{"compound": "tetragonal Si2As2O", "space_group": "I4/mmm", "method": "r2SCAN", "density of states within about 0.2 eV of the Fermi level [states/eV per atom]": 0.211}
{"compound": "hexagonal TiGe", "space_group": "P6_3/mmc", "system": "initial structure: NiAs type", "method": "PBEsol", "remark": "doubtful", "density of states within about 0.2 eV of the Fermi level [states/eV per atom]": 0.468}
{"compound": "orthorhombic W6Mo", "space_group": "Fmmm", "method": "PBE", "density of states within about 0.2 eV of the Fermi level [states/eV per atom]": 0.461}
{"compound": "tetragonal CuSnO2", "space_group": "P4mm", "system": "uniaxially strained by +1.5% along [001]", "method": "PBE+D3(BJ)", "density of states within about 0.2 eV of the Fermi level [states/eV per atom]": 0.452, "mean Fermi velocity [10⁵ m/s]": 3.230, "uniaxial stress, positive in tension [GPa]": 0.146}
{"compound": "trigonal CrMoC", "space_group": "P3m1", "method": "PBEsol", "density of states within about 0.2 eV of the Fermi level [states/eV per atom]": 0.664, "mean Fermi velocity [10⁵ m/s]": 4.214}
{"compound": "rhombohedral Pt3PdFe3", "space_group": "R3", "method": "PBEsol", "density of states within about 0.2 eV of the Fermi level [states/eV per atom]": 0.858, "spin polarisation near the Fermi level [%]": -55.96, "largest spin moment on one atom [μB]": 2.974}
{"compound": "cubic ordered Hf0.5Ti0.5W2", "space_group": "F-43m", "method": "PBE", "density of states within about 0.2 eV of the Fermi level [states/eV per atom]": 0.428}
{"compound": "trigonal PbAlGeH", "space_group": "P3m1", "system": "uniaxially strained by -1.5% along [0001]", "method": "PBE+SOC", "remark": "doubtful", "density of states within about 0.2 eV of the Fermi level [states/eV per atom]": 0.125}